Simulation summary

orthorhombic Pb3SnTe4 (Cmmm) by PBEsol → cell volume per atom 33 Å³/atom
Co3Cu2Al (C2/m) by PBEsol+DMFT → largest long-lived d-shell local moment in the paramagnetic state 0.877 Bohr magnetons, maximum instantaneous local moment of a d shell 1.610 Bohr magnetons, ratio of the quasiparticle effective mass to the band mass 2.278
SrSnHf2O6 (P4/mmm) by r2SCAN (remark: doubtful) → electron effective mass 0.84 m0
IrGe4 (P3121) by LDA (remark: doubtful: the average over energy may be far from the value at the Fermi level itself, and can even change the other way) → electronic DOS in a window of about ±0.4 eV centered on the Fermi energy 0.237 states/eV per atom